Simulation summary

LAK on r2SCAN geometries gives an O atom (bonded to 1 Ga and 2 Zn; 2.67 Å from the defect) at interstitial H (charge -1; as a hydroxyl; nearest metals Ga at 2.2 Å, Zn at 2.4 Å, In at 2.7 Å, Ga at 2.8 Å and Zn at 2.9 Å) in underdense amorphous InGaZnO₄ of density 5.53 g/cm³ (remark: such values missed their lab check; a learned potential made the glass; metals trap two of the electrons, and in HSE06 such forms are almost never as stable as charge +1; includes a lasting rearrangement of the glass) a ¹⁷O quadrupolar coupling constant C_Q of 4.17 MHz.